## arsenic trioxide (As2O3) (Pna21, orthorhombic)
HSE06+D3 results
calculated band gap: 5.07 eV
observed: As2O3 (monoclinic, P21/c): band gap 4.0 eV

## LaYCo2Ru2 (Imm2, orthorhombic)
PBEsol results
density: 9.21 g/cm³
energy above competing phases: 60 meV/atom
states at Fermi level: 0.76 per eV per atom

## SrAg3GaSe4 (Pnma)
r2SCAN results
volume: 26.5 Å³ per atom

## Fe5B12N12Se2S3 (P1, triclinic)
r2SCAN results
largest atomic moment: 3.03 μB
magnetisation: 0.00 T
lead of parallel spins over the best other order: -274.9 meV per magnetic atom

## MnPdAl (P63/mmc, hexagonal), double counting: fixed, kelvin: 600
PBEsol+DMFT at 600 K with a fixed double counting results
magnetic ions' share of the states at the poorer edge of the gap by DMFT, taken as 0 if there is no gap or a wide band sets it: 0.00 %

## TaVB2C (P3m1)
r2SCAN results
volume: 9.2 Å³ per atom

## Ti2Ni3As4 (P-3m1)
r2SCAN+rVV10 results
remark: the magnetic order is undecided
largest atomic moment: 0.11 μB
magnetisation: 0.01 T
size of the spin polarisation at Fermi level: 10 %
lead of parallel spins over the best other order: 0.0 meV per magnetic atom

## Li2Al2VO5 (R3m, rhombohedral)
r2SCAN+U results
shear modulus: 85 GPa
Young's modulus: 213 GPa

## KInSe2 (I4/mcm, tetragonal)
r2SCAN+rVV10 results
magnetic moment: 0.00 μB per atom

## MgTa2Mn (I4/mmm, tetragonal)
r2SCAN results
formation energy: 0.25 eV per atom

## LaNiSb (P63/mmc)
the RPA on formation and cohesion (on r2SCAN's orbitals) results
formation energy by the RPA: -0.93 eV per atom

## BeMnF6 (Cc, monoclinic)
r2SCAN results
formation energy: -2.91 eV per atom

## LiAl2Mo3O8 (R-3m, rhombohedral)
r2SCAN+U results
volume: 10.8 Å³ per atom

## wurtzite beryllium oxide (P63mc, hexagonal)
r2SCAN+rVV10 results
formation energy: -3.02 eV per atom
observed: formation enthalpy -145.7 kcal/mol (bromellite)

## LiLuScTaO6 (R3, rhombohedral)
r2SCAN results
volume: 11.8 Å³ per atom

## BaMn2PN (I4mm)
r2SCAN results
density: 5.44 g/cm³
cohesive energy: 4.13 eV/atom